HSE06 hybrid DFT gives AgNO<sub>3</sub> (#160) a computed band-gap energy of 3.76 eV. r2SCAN meta-GGA gives NaTmW<sub>2</sub>O<sub>8</sub> (#13) (remark: 4f levels left out) a computed lowest direct bandgap of 3.97 eV. r2SCAN meta-GGA gives ErIrP (Pnma) a formation energy per atom of -1.28 eV per atom. r2SCAN meta-GGA gives the (110) surface of Fe13Co3 (P4/mmm) a ΔE_H* (r2SCAN) of -0.78 eV, a ΔE_S* (r2SCAN) of -2.67 eV and a difference in adsorption energies (H minus S) at the r²SCAN level of 1.90 eV. HSE06 hybrid DFT predicts that TlV<sub>2</sub>SbO<sub>8</sub> (#62) has a computed band-gap energy of 4.36 eV. r2SCAN meta-GGA gives NaPd<sub>3</sub>O<sub>4</sub> (#223) a ρ<sub>calc</sub> of 7.41 g/cc, an energy relative to competing phases of -55 meV atom⁻¹, an E<sub>coh</sub> per atom of 3.98 eV per atom and a N(E<sub>F</sub>) of 0.31 per eV per atom. the study of a defect in HSE06 (with r2SCAN+rVV10's lattice and size correction) gives interstitial Ni in Ag2MgGeSe4 (I-4) a donor ionisation energy E<sub>C</sub> − E<sub>D</sub> calculated with HSE06 of 0.35 eV and a HSE06 trap depth of the deepest defect level, relative to the nearest band edge of 0.35 eV. HSEsol predicts that BiScO<sub>4</sub> (#13) has an atomic volume of 12.2 Å³ per atom. r2SCAN meta-GGA predicts that HfTi3C4 (C2/m) has a bulk modulus of 254 GPa. r2SCAN meta-GGA predicts that NaAuGe (#44) has a computed band-gap energy of 0.00 eV. r2SCAN meta-GGA predicts that the (01-15) surface of Nb3C2 (R-3m) has an electron work function of 4.06 eV. r2SCAN meta-GGA predicts that the Hf<sub>3</sub>Cu<sub>4</sub>Si<sub>4</sub>(011) surface (#71) has a γ<sub>surf</sub> of 1.76 J m-2.